{"formula": "Ta₆IrAu", "sg": "Pm3̄", "case": "(221) facet", "xc": "DFT (r2SCAN)", "work function [eV]": 4.0}
{"formula": "CeCoB₄", "sg": "Cmmm", "case": "(221) facet", "xc": "DFT (r2SCAN)", "work function [eV]": 3.4}
{"formula": "Co₂Be", "sg": "I4/mcm", "case": "(310) facet", "xc": "DFT (r2SCAN)", "work function [eV]": 4.6}
{"formula": "CrRu₄Ga₃", "sg": "I4/mmm", "case": "(114) facet", "xc": "DFT (r2SCAN)", "work function [eV]": 4.7}